First-principles data

According to r²SCAN molecular dynamics, one impact of a neutral 36 eV Ar atom on (0001) plane of graphite (incident along the normal, on a line that passes 0.70 Å from C at the top and 0.72 Å from C at the top, slab at 0 K) (remark: one trajectory, not a mean) has a greatest depth of the Ar (below the host's highest atom, negative above it) of -0.48 Å, a closest approach of the projectile to any C atom of 1.56 Å and a greatest recoil energy of any of the slab's C atoms of 5.87 eV.